Formula  Space group  System  Theory  Remark  Result
polar orthorhombic (Pca21) Hf0.5Zr0.5O2 with La on 6.25% of the cation sites and compensating vacancies on 1.56% of the O sites  -  (001) thin film, in-plane biaxial strain -3%, one Hf15Zr15La2O63 quasirandom supercell, homogeneous ferroelectric switching along the polar/spacer layer-exchange path  DFT-PBEsol  the same calculation in r2SCAN+rVV10 missed its lab check; real films switch at far lower fields  intrinsic Ec from the steepest slope of the path (forward) 10.7 MV/cm; homogeneous-switching coercive field from the path's steepest slope, backward 4.4 MV/cm
a-HfO2 (6.7 OH/nm²)  -  reaction OH* + HexSH → C6H13S* + H2O (HexSH = hexanethiol), lateral cell area 1.19 nm², under 10 Pa of gas  transition-state theory on r2SCAN+rVV10  this method missed its lab check on sticking probabilities; a higher saddle may lie on the way; an approximate top, which may be no true saddle; one patch of a glass that a learned potential made  Arrhenius activation energy for reaction from the adsorbed state (250 °C) 0.27 eV; log₁₀ of the Arrhenius prefactor for the surface reaction starting from the adsorbed state, in s⁻¹, at 250 °C 12.5; lg(k/s⁻¹) for the reaction starting from the adsorbed state, 250 °C 9.9; log10 of the backward rate constant (s⁻¹) at 250 °C 11.0; log10 of the reaction probability at 250 °C -0.1
In-Ga-Zn oxide (amorphous, 1:3:2 metal atomic ratio)  -  O atom (bonded to 1 In and 2 Ga; 2.98 Å from the defect) at an O vacancy holding one H (charge -1; as H on metal; the missing O was bonded to 1 Ga and 3 Zn; nearest metals Ga at 1.6 Å, Zn at 1.6 Å, Ga at 2.0 Å, Ga at 3.2 Å and Ga at 3.3 Å)  HSE06 on r2SCAN geometries  such values missed their lab check; a learned potential made the glass; it may ionize in a larger cell; metals trap two of the electrons, and in HSE06 such forms are almost never as stable as charge +1  C_Q(¹⁷O) 5.28 MHz
TiAlN2  I4_1/amd  Zn_{N}, chemically ordered alloy  RPBE on r2SCAN geometries  not checked against measurements  solution energy of Zn relative to bulk Zn and N2 8.48 eV
bare Cu(111)  -  ordered monolayer of the alkyne C12H5F17 (R-C≡CH → RCC* + ½ H2, R = 1H,1H,2H,2H-perfluorodecyl), 3.64 molecules per nm², 2 per cell  rev-vdW-DF2  this kind of calculation missed its lab check  d_SAM (top uncoated-surface atom to top adsorbate atom, excl. H) 14.0 Å
isolated neutral Mg–Ge atom pair  -  lowest electronic state found, unrestricted calculation  scalar-relativistic Hartree-Fock  unlike r2SCAN's  number of spin-up minus spin-down electrons with the atoms 0.8 Å apart 2
TiSi2  Cmcm  migration of a lattice Si atom into a neighboring V_Si site, Si(4c) → Si(4c), d = 3.13 Å, jump vector (0.5, -0.19, 0) in units of a, b, c, shortest Si-Si distance 2.38 Å at the initial site and 2.51 Å at the final site, Si being the nearest neighbor at both  RPBE  not checked against measurements  forward hop barrier 1.36 eV; reverse barrier height Eb(reverse) 1.62 eV
gas-phase reaction SiF3(OtBu) → SiF2(OtBu) + F  -  -  a collision-limit estimate on ωB97M(2)//PBE0-D3(BJ)  not checked against measurements  log10 of the upper limit to the high-pressure-limit rate constant (s⁻¹) at 200 °C -57.3; log10 of the upper limit to the high-pressure-limit rate constant (s⁻¹) at 300 °C -44.2; log10 of the upper limit to the high-pressure-limit rate constant (s⁻¹) at 400 °C -35.0
OsAl  Pm-3m  N_{i}, N incorporated from NH3 with loss of H2, at its preferred site coordinated to 2 Al and 4 Os  RPBE on rescaled r2SCAN geometries  not checked against measurements  heat of solution without zero-point correction 2.38 eV; solution energy with zero-point vibrational energy (ZPVE) evaluated at the r2SCAN level 1.98 eV
bare α-Al2O3(0001)  -  N atom (bonded to 2 C and Si, and to Al of the surface; one of 2 alike) of intact adsorbed SiMe2(NMe2)2, coverage 0.73 per nm²  r2SCAN+rVV10  at best metastable, as a reacted form is lower  minimum N–C bond length 1.49 Å; maximum bond distance r_max(N–C) 1.50 Å; bonded N–Si distance 1.86 Å; adsorbate–surface N–Al bond length 2.05 Å; height along the surface normal, measured from the adsorbate-free slab's topmost heavy atom 2.3 Å
reaction NH2OH + Si(NH2)3(N(SiH3)2) → Si(NH2)3(ONH2) + SiH3(NHSiH3) in aqueous solution  -  solutes in molecular (undissociated) form, 1 M in pure water, implicit solvation only  r2SCAN-D4/SMD//B3LYP-D4  checked against only a few measurements  ΔG at 25 °C -30.2 kJ mol⁻¹
clean (100) face of TiN versus amorphous Si3N4 carrying 4.3 NH2 and 4.3 NH groups per square nanometer  -  initial uptake of tricarbonyl(trimethylenemethane)ruthenium after the inhibitor aniline (100 Pa; a layer with a one-molecule gap in each cell wherever it stays), P_prec = 10 Pa  transition-state theory on optB88-vdW//r2SCAN+rVV10 (no better than guessing on published processes)  r2SCAN+rVV10 missed its lab check on sticking probabilities; first steps on ideal surfaces, not a film's selectivity; one patch of a glass that a learned potential made; the limits are for a further step that takes 1 s or no time; the slab has a lower form; this approach missed its lab check on selectivity; uptake on TiN(100) is rough  lower limit of log10 of the uptake rate on TiN(100) over that on Si3N4 at 150 °C -10.6; lower limit of log10 of the uptake rate on TiN(100) over that on Si3N4 at 250 °C -11.1; lower limit of log10 of the uptake rate on TiN(100) over that on Si3N4 at 350 °C -11.4; upper limit of the base-10 logarithm of the uptake rate on TiN(100) relative to Si3N4 at 150 °C 2.5; upper limit of the base-10 logarithm of the uptake rate on TiN(100) relative to Si3N4 at 250 °C 3.0; upper limit of the base-10 logarithm of the uptake rate on TiN(100) relative to Si3N4 at 350 °C 2.2